ωB97X-D3(BJ) predicts that gaseous Hf(NMe2)3(O2CH)⁻ (doublet, anion of: tris(dimethylamido)(formato)hafnium) (remark: the ion is at best metastable) has a smallest angle subtended at hafnium by its nitrogen and oxygen neighbours of 87 degrees, a ∠(N–Hf–O)_max of 145 degrees and an O–Hf–O angle of 64 degrees.